Computed values

| Crystal | System | Theory | d$_{mean}$(Zr–O_carbonyl) [Å] | Mean bond length ⟨Zr–OH⟩ [Å] | Mean zirconium–oxygen distance for inner-sphere water ligands [Å] | Total number of HBs donated to the outer solvating waters | Number of H-bonds accepted by the solute from the outer waters |
|---|---|---|---|---|---|---|---|
| [Zr(C$_5$HF$_6$O$_2$)(OH)$_3$(H$_2$O)] (solvent: water) | octahedral, singlet, ligand bound by 2 carbonyl O; ligand, in any protonation state: hexafluoroacetylacetonate | B3LYP-D4/C-PCM with 12 explicit outer waters | 2.250 | 1.999 | 2.325 | 5 | 4 |